DFT results

HSE gives a (1 1 0)-oriented monoclinic Ir2O2F3 surface in C2/c (8.7 Å slab) (remark: doubtful: it includes the strain energy of another functional's geometry) an E_surf of 1.7 J m-2.
r²SCAN predicts that Sb substituting for Nb in Zr5NbCN5 in P4/mmm (1 in 4) has a substitutional energy of 5.5 eV.
r²SCAN predicts that trigonal intermetallic RuRh2 in P-3m1 has a mean atomic volume of 14 Å^3/atom.
HSE gives a (0 1 0)-oriented orthorhombic titanium vanadium silicide Ti2VSi3 surface in Amm2 (3.7 Å slab) (remark: doubtful: it includes the strain energy of another functional's geometry) an E_surf of 2.4 J m-2.
HISS predicts that a (0 1 0)-oriented monoclinic ordered GeS0.5Te0.5 surface in P2_1/m (6.0 Å slab) has a calculated direct band gap of 1.437 eV.
GGA-PBEsol predicts that a (100)-oriented slab of intermetallic VRh8 (around 8 Å thick, {110} surface in the parent cubic setting, substitutional Ir on the outermost Rh sites) has an average DOS within approximately ±0.2 eV of the Fermi level of 1.220 states/eV per atom.
HSE predicts that trigonal rubidium potassium rhodium chloride Rb2KRhCl6 in P-3m1 (remark: doubtful) has a conduction-band effective mass of 1.51 m_0.
r²SCAN gives a (11-20)-oriented rhombohedral tantalum titanium silicide TaTiSi2 surface in R-3m (5.4 Å slab) a workfunction of 4.5 eV.
r²SCAN gives trigonal ordered InP0.5Sb0.5 in P-3m1 an average DOS within approximately ±0.4 eV of the Fermi level of 0.387 states/eV per atom.
HSE gives a neutral Ti vacancy (site 6 of 6) in monoclinic titanium platinum nickel silicide Ti6PtNiSi8 in Pm (32-atom simulation cell, with respect to the elemental phases) (remark: doubtful: it includes the strain energy of another functional's geometry) an E_f of 2.1 eV.
r²SCAN predicts that a (1 1 0)-oriented orthorhombic BiAsSe surface in Pnma (5.2 Å slab) has an average nearest-neighbor distance of 2.548 Å, a slab thickness between the outermost nuclei of 3.629 Å and a shortest nearest-neighbor distance of 2.370 Å.
HSE gives a (11-20)-oriented rhombohedral yttrium indium selenide YInSe2 surface in R3m (8.1 Å slab) a calculated band-gap energy of 2.1 eV.